First-principles data

ordered Cd₀.₂₅Hg₀.₇₅S₀.₂₅Se₀.₇₅ in Pm
functional: hybrid DFT (HSE06)
direction-averaged hole mass mh (harmonic mean): 0.109 m₀
ΔE_mix vs. Pm Cd₄SSe₃ and Pm Hg₄SSe₃: 0.384 meV atom⁻¹